Sn₂SeTe, 2D sheet
functional: rMS-RPBEl
electron affinity: 3.46 eV